Calculated properties

## γ-TiAl in #123, +0.75% [110] uniaxial strain
MACE-MPA-0 (machine-learned potential) results
remark: without LO-TO splitting
ω_max(Γ): 274 cm⁻¹